DFT results

According to r2SCAN+SOC + Boltzmann transport with a constant relaxation time, Cu<sub>2</sub>BaSb<sub>2</sub> in P4/nmm, tetragonal (at the r2SCAN equilibrium geometry) (remark: the same calculation in r2SCAN missed its lab check on Hall coefficients for a constant mean free path; so anisotropic that a polycrystal's value can lie far from the mean) has a low-field Hall coefficient R<sub>0</sub> for H ∥ a at T = 295 K of 5.56 ×10⁻¹⁰ m³/C, an ordinary weak-field Hall coefficient at 295 K with the field along the c axis (negative for electron-like carriers) of 1.62 ×10⁻¹⁰ m³/C and an orientation-averaged normal Hall coefficient at 295 K (low field, negative for n-type conduction) of 4.25 ×10⁻¹⁰ m³/C.